Simulation summary

Q: What does r2SCAN give for the (001) surface of Sr3Cd8Ge4 (space group I4/mmm) (ending in half a plane of Cd over 2 Cd)?
A: The workfunction is 3.92 eV.

Task: estimate the r2SCAN result for a (001)-oriented Co5Ga6 surface (space group Immm) (Co termination above CoGa2).
Answer: workfunction 4.50 eV

Q: What does r2SCAN give for a (10-11)-oriented Hf2GaN surface (space group R-3m) (Ga termination above Hf)?
A: The workfunction is 3.91 eV.

Task: estimate the r2SCAN result for a (110)-oriented Ti2Ir surface (space group I4/mmm) (Ti2Ir termination above Ti2Ir).
Answer: workfunction 4.19 eV

Q: What does r2SCAN give for the (103) surface of Ba3Sc2O7 (space group I4/mmm) (ending in O over Ba and ScO)?
A: The workfunction is 4.06 eV.

Task: estimate the r2SCAN result for a (011)-oriented Yb8Si11 surface (space group Imm2) (Yb termination above Si).
Answer: workfunction 3.53 eV

Task: estimate the r2SCAN result for the (100) surface of Ta2V2C3 (space group C2/m) (ending in half a plane of C over Ta).
Answer: workfunction 5.17 eV

Task: estimate the r2SCAN result for a (0001)-oriented Mg2NiCu3 surface (space group R-3m) (half a layer of Mg termination above 3 Cu).
Answer: workfunction 3.75 eV